Calculated properties

1. the reaction HCOOH* + F* → HCOO* + HF* on Rh(111): rev-vdW-DF2 (remark: this method missed its lab check; a lower minimum lies just before the saddle; the top lies below the separated reactants or products) ΔE‡ from the separately adsorbed reactants -0.23 eV
2. reaction Ru(C2H5)Cp(CO)2* + H* → RuCp(CO)2* + C2H6* on Ru(0001) precovered with 7.5 H per nm², supercell area of 1.59 nm²: optB88-vdW//rev-vdW-DF2 (remark: the same calculation in rev-vdW-DF2 missed its lab check on clean surfaces' barriers; the path may rise further; only an estimate, as no saddle converged) ΔE‡ from the separately adsorbed reactants 1.09 eV
3. reaction MoO2Br2* + H* → MoO2Br* + HBr* on the Mo(110) surface: rev-vdW-DF2 (remark: this method missed its lab check; only an estimate, as no saddle converged; the top lies below the separated reactants or products) ΔE‡ from the separately adsorbed reactants 2.07 eV
4. hydrogenation of hfac* by H2O2* to hfacH* and OOH* on Ir(111), Hhfac: hexafluoroacetylacetone (enol), hfac: hexafluoroacetylacetonate: r2SCAN+rVV10//rev-vdW-DF2 (remark: the same calculation in rev-vdW-DF2 missed its lab check; a lower minimum lies just before the saddle; the top lies below the separated reactants or products) ΔE‡ from the separately adsorbed reactants -0.01 eV